{"formula": "Nb7B4C4", "sg": "Immm", "xc": "r²SCAN", "resistivity at 300 K (a) [μΩ cm]": 21, "resistivity at 300 K (b) [μΩ cm]": 22, "resistivity at 300 K (c) [μΩ cm]": 69}
{"formula": "InBi2Te4", "sg": "R-3m", "xc": "PBEsol + spin-orbit coupling", "resistivity at 300 K (a) [μΩ cm]": 120, "resistivity at 300 K (c) [μΩ cm]": 96}
{"formula": "Sc2MgIr4In", "sg": "P4/mmm", "xc": "PBEsol + spin-orbit coupling", "resistivity at 300 K (a) [μΩ cm]": 7.7, "resistivity at 300 K (c) [μΩ cm]": 8.4}
{"formula": "Al3Pd2Sm", "sg": "P6/mmm", "xc": "r²SCAN", "resistivity at 300 K (a) [μΩ cm]": 17, "resistivity at 300 K (c) [μΩ cm]": 12}
{"formula": "CuNi", "sg": "R-3m", "xc": "GGA-PBEsol", "resistivity at 300 K (a) [μΩ cm]": 8.7, "resistivity at 300 K (c) [μΩ cm]": 19}
{"formula": "Ti2Ir3In2", "sg": "R-3m", "xc": "PBEsol + spin-orbit coupling", "resistivity at 300 K (a) [μΩ cm]": 26, "resistivity at 300 K (c) [μΩ cm]": 20}
{"formula": "Ir4SiP", "sg": "P4/mmm", "xc": "r²SCAN", "resistivity at 300 K (a) [μΩ cm]": 6.7, "resistivity at 300 K (c) [μΩ cm]": 6.8}
{"formula": "CuAl2-type iron distannide", "xc": "GGA-PBEsol", "resistivity at 300 K (a) [μΩ cm]": 32, "resistivity at 300 K (c) [μΩ cm]": 42}
{"formula": "Mo2GaC MAX phase", "sg": "P63/mmc", "xc": "r²SCAN", "resistivity at 300 K (a) [μΩ cm]": 25, "resistivity at 300 K (c) [μΩ cm]": 74}
{"formula": "AlZr3O", "sg": "Cmcm", "xc": "r²SCAN", "resistivity at 300 K (a) [μΩ cm]": 20, "resistivity at 300 K (b) [μΩ cm]": 130, "resistivity at 300 K (c) [μΩ cm]": 50}
{"formula": "Al2Ca3Ge2", "sg": "Immm", "xc": "r²SCAN", "resistivity at 300 K (a) [μΩ cm]": 32, "resistivity at 300 K (b) [μΩ cm]": 37, "resistivity at 300 K (c) [μΩ cm]": 370}
{"formula": "Cu2BaSb2", "sg": "P4/nmm", "xc": "r²SCAN", "resistivity at 300 K (a) [μΩ cm]": 13, "resistivity at 300 K (c) [μΩ cm]": 52}